Simulation summary

We ran MACE-MPA-0 (machine-learned potential) on NbRu3O8 (No. 65) (-1.5% uniaxial strain along [100]) and found that its ΔE vs. the undeformed cell is 1.661 meV/atom and its uniaxial stress (+ tensile, − compressive) is -3.177 GPa. We ran PET-OMat-S (machine-learned potential) on TaMoCo2 (Cmmm) (+1.2% shear strain between [001] and [100]) and found that its ΔE vs. the undeformed cell is 0.106 meV/atom and its shearing stress is 0.213 GPa. We ran PET-OMAD-S (machine-learned potential) on ordered Ge0.5Si2.5N4 (No. 6) (-3% uniaxial strain along [010]) and found that its ΔE vs. the undeformed cell is 14.13 meV/atom and its uniaxial stress (+ tensile, − compressive) is -14.15 GPa. When Si2C3 (I-4m2) (+2.4% uniaxial strain along [001], other dimensions held) is calculated with Tersoff (force field), the ΔE vs. the undeformed cell is 7.511 meV/atom and the uniaxial stress (+ tensile, − compressive) is 10.49 GPa.